DFT results

According to HSE06 with independent particles, at long wavelengths, tetragonal F<sub>6</sub>MoTl<sub>3</sub> (I4/m) (wavelength: 193) has a n(0) (HSE06, IPA) of 1.80 and a HSE06 independent-particle birefringence in the long-wavelength limit of 0.010.
At the r²SCAN, quasi-harmonic to first order level, tetragonal BBeGaO<sub>4</sub> (I-4) shows a r²SCAN orientation-averaged coefficient of linear thermal expansion at 300 K of 3.8 ppm/K, a mean α<sub>L</sub> (r²SCAN, 300–1000 K) of 6.2 ppm/K, an average Grüneisen parameter at 300 K (r2SCAN) of 0.69 and a r2SCAN thermal pressure coefficient at 300 K of 1.89 MPa/K.
At the r²SCAN level, cubic B<sub>6</sub>O<sub>13</sub>Zn<sub>4</sub> (I-43m) shows a magnetic moment per atom of 0.00 μB/atom.
According to r²SCAN+U, orthorhombic CaGeN<sub>2</sub> (P2<sub>1</sub>2<sub>1</sub>2<sub>1</sub>) has a compression modulus of 112 GPa.
According to r²SCAN, rhombohedral AlO<sub>3</sub>Sb (R-3) has a crystal density of 4.42 g/cc, a decomposition energy ΔE<sub>d</sub> (compound minus competing phases) of -9 meV atom⁻¹ and a cohesive energy E<sub>c</sub> of 5.31 eV/atom.
At the GGA-PBEsol level, the (0001) rhombohedral C<sub>10</sub>MgSi<sub>10</sub> surface (R3m) (remark: may be polar) shows a surface energy σ of 1.84 J/m2.
According to r²SCAN, BeGe2Si3As2 (P-4m2) has a formation enthalpy of -0.12 eV/atom.
According to r²SCAN, LuI3 (R-3c) has a magnetic moment per atom of 0.00 μB/atom.